formula & system & theory & remark & result \\
\hline
NH$_{3}$* → NH$_{2}$* + H* on Cp-precovered Rh(211) (1.7 Cp/nm²) & surface cell area 1.78 nm² & optB88-vdW//rev-vdW-DF2 & the same calculation in rev-vdW-DF2 missed its lab check on clean surfaces' barriers; the search may have missed a lower arrangement of the layer & forward activation barrier from the adsorbed reactant 0.87 eV; transition-state energy relative to the separately adsorbed products 1.34 eV \\
isomerization of the cyclic adsorbate cyclo[CCCHCH(O)CH]* to ring-opened CHCCCHCHO* on Ir(100) & - & RPBE//rev-vdW-DF2 & - & forward activation barrier from the adsorbed reactant 0.94 eV \\